Computed values

[r²SCAN] wurtzite GaN with Zn on 12.5% of the cation sites and Mo on 4.17% of the cation sites, stress-free, one quasi-random Ga40Zn6Mo2N48 cell (remark: not checked against measurements): longitudinal sound speed along c at open circuit = 7.58 km/s
[DFT-LDA] wurtzite-type Al0.67Sc0.33N with boron substituted on 16.7% of the cation sites, (0001) layer biaxially strained by +1%, one Al24Sc16B8N48 quasirandom cell, no configurational averaging (remark: not checked against measurements): longitudinal sound speed along c at open circuit = 8.08 km/s
[GGA-PBEsol] wurtzite-type AlN with calcium substituted on 8.33% and zirconium on 8.33% of the cation sites, (0001) layer biaxially strained by +2%, one Al40Ca4Zr4N48 quasirandom cell, no configurational averaging (remark: not checked against measurements): longitudinal sound speed along c at open circuit = 8.84 km/s
[HSE] wurtzite Al0.67Sc0.33N with Gd on 12.5% of the cation sites, stress-free, one quasi-random Al26Sc16Gd6N48 cell: longitudinal sound speed along c at open circuit = 7.57 km/s
[r²SCAN] cation-deficient wurtzite ZnO with 4.17% of cation sites vacant to compensate Ga on 8.33% of cation sites, no applied stress, one SQS realization with cell contents Zn42Ga4O48 (remark: not checked against measurements): longitudinal sound speed along c at open circuit = 6.19 km/s
[DFT-LDA] AlN in the wurtzite structure, (0001) thin film under +2% biaxial strain (remark: not checked against measurements): longitudinal sound speed along c at open circuit = 10.48 km/s
[DFT-LDA] wurtzite-type AlN with zinc substituted on 8.33% and zirconium on 8.33% of the cation sites, (0001) layer biaxially strained by -1%, one Al40Zn4Zr4N48 quasirandom cell, no configurational averaging (remark: not checked against measurements): longitudinal sound speed along c at open circuit = 9.67 km/s
[r2SCAN+rVV10] wurtzite-type AlN with magnesium substituted on 16.7% and zirconium on 16.7% of the cation sites, (0001) layer biaxially strained by -1%, one Al32Mg8Zr8N48 quasirandom cell, no configurational averaging (remark: not checked against measurements): longitudinal sound speed along c at open circuit = 8.91 km/s
[DFT-LDA] wurtzite AlN with Er on 50% of the cation sites, stress-free, one quasi-random Al24Er24N48 cell: longitudinal sound speed along c at open circuit = 5.68 km/s
[r²SCAN] wurtzite-type ZnO with calcium substituted on 25% of the cation sites, (0001) layer biaxially strained by -1%, one Zn36Ca12O48 quasirandom cell, no configurational averaging (remark: not checked against measurements): longitudinal sound speed along c at open circuit = 6.05 km/s
[DFT-LDA] wurtzite-type AlN with erbium substituted on 41.7% of the cation sites, no applied stress, one SQS realization with cell contents Al28Er20N48: longitudinal sound speed along c at open circuit = 6.04 km/s
[HSE] wurtzite-type GaN with magnesium substituted on 33.3% and tantalum on 16.7% of the cation sites, no applied stress, one SQS realization with cell contents Ga24Mg16Ta8N48 (remark: not checked against measurements): longitudinal sound speed along c at open circuit = 6.18 km/s
[DFT-LDA] wurtzite-type AlN with magnesium substituted on 8.33% and silicon on 8.33% of the cation sites, (0001) layer biaxially strained by -3%, one Al40Mg4Si4N48 quasirandom cell, no configurational averaging (remark: not checked against measurements): longitudinal sound speed along c at open circuit = 11.46 km/s
[GGA-PBEsol] wurtzite AlN with Lu on 33.3% of the cation sites, (0001) film at -3% biaxial strain, one quasi-random Al32Lu16N48 cell (remark: not checked against measurements): longitudinal sound speed along c at open circuit = 6.78 km/s
[r²SCAN] wurtzite-type AlN with lanthanum substituted on 8.33% of the cation sites, (0001) layer biaxially strained by -1%, one Al44La4N48 quasirandom cell, no configurational averaging (remark: not checked against measurements): longitudinal sound speed along c at open circuit = 9.91 km/s
[GGA-PBEsol] wurtzite-type GaN with scandium substituted on 25% of the cation sites, (0001) layer biaxially strained by 0%, one Ga36Sc12N48 quasirandom cell, no configurational averaging (remark: not checked against measurements): longitudinal sound speed along c at open circuit = 7.16 km/s
[DFT-LDA] wurtzite-type AlN with calcium substituted on 8.33% and titanium on 8.33% of the cation sites, (0001) layer biaxially strained by +3%, one Al40Ca4Ti4N48 quasirandom cell, no configurational averaging (remark: not checked against measurements): longitudinal sound speed along c at open circuit = 8.99 km/s
[HSE] cation-deficient wurtzite GaN with 4.17% of cation sites vacant to compensate Hf on 12.5% of cation sites, no applied stress, one SQS realization with cell contents Ga40Hf6N48 (remark: not checked against measurements): longitudinal sound speed along c at open circuit = 6.77 km/s
[r²SCAN] wurtzite-type AlN with neodymium substituted on 8.33% of the cation sites, no applied stress, one SQS realization with cell contents Al44Nd4N48: longitudinal sound speed along c at open circuit = 9.74 km/s
[GGA-PBEsol] wurtzite-type AlN with magnesium substituted on 16.7% and titanium on 16.7% of the cation sites, (0001) layer biaxially strained by -3%, one Al32Mg8Ti8N48 quasirandom cell, no configurational averaging (remark: not checked against measurements): longitudinal sound speed along c at open circuit = 9.90 km/s
[GGA-PBEsol] wurtzite AlN with Zn on 16.7% of the cation sites and Si on 16.7% of the cation sites, (0001) film at -2% biaxial strain, one quasi-random Al32Zn8Si8N48 cell (remark: not checked against measurements): longitudinal sound speed along c at open circuit = 10.43 km/s
[GGA-PBEsol] wurtzite-type Ga0.75Sc0.25N with indium substituted on 16.7% of the cation sites, no applied stress, one SQS realization with cell contents Ga28Sc12In8N48 (remark: not checked against measurements): longitudinal sound speed along c at open circuit = 6.76 km/s
[GGA-PBEsol] wurtzite-type GaN with gadolinium substituted on 33.3% of the cation sites, (0001) layer biaxially strained by +3%, one Ga32Gd16N48 quasirandom cell, no configurational averaging (remark: not checked against measurements): longitudinal sound speed along c at open circuit = 5.69 km/s
[GGA-PBEsol] wurtzite-type GaN with zinc substituted on 16.7% and germanium on 16.7% of the cation sites, no applied stress, one SQS realization with cell contents Ga32Zn8Ge8N48 (remark: not checked against measurements): longitudinal sound speed along c at open circuit = 7.75 km/s